Task: estimate the r²SCAN result for an O atom (bonded to 2 Ga and 1 Zn; 3.83 Å from the defect) at interstitial H (charge -1; as H on metal; nearest metals Zn at 1.6 Å, Zn at 1.8 Å, Zn at 3.3 Å, Ga at 3.4 Å and Ga at 3.7 Å) in amorphous InGaZnO4 of low density (5.24 g/cm³) (remark: not checked against measurements; a learned potential made the glass; usually not the lowest form at this charge; without the cell's charged background, about 0.2 eV higher per unit of positive charge; with the core hole its sign may differ).
Answer: initial-state O 1s binding-energy shift (relative to its element's mean in the defect-free film) 0.22 eV and initial-state O 1s binding-energy shift (relative to the same atom without the defect) 0.09 eV